At the HSE06 on r2SCAN geometries level, interstitial Mo in a-SiCN:H with 39 at.% H (q = +3, midgap Fermi level, mean over the most stable site in each supercell) (remark: not checked against measurements; the glass is a bond-switching model; the glass settled further in some cells) shows an insertion energy relative to an isolated Mo atom of 1.81 eV. At the r2SCAN on r2SCAN+rVV10 geometries level, one H2O molecule in non-crystalline TiO2 (energetically preferred site in one glass model, centered 1.9 Å from the nearest atom of the unperturbed network, closest approach H–O at 1.45 Å) (remark: not checked against measurements; a learned potential made the glass; for the intact gas, which may also react with the glass) shows an incorporation energy relative to the isolated gas species (negative if bound) of -0.42 eV. According to optB86b-vdW on r2SCAN geometries, Co at an interstitial site (Co_i) in Ta4N5 (space group No. 87) (remark: not checked against measurements) has a solution energy of Co relative to bulk Co of 2.09 eV. According to r²SCAN, an Al-for-Ta substitution (Al_Ta) in Ta4N3 (space group No. 139) (ordered alloy, ground-state site among the inequivalent ones) (remark: not checked against measurements) has a solution energy of Al relative to bulk Al and bulk Ta of 0.78 eV.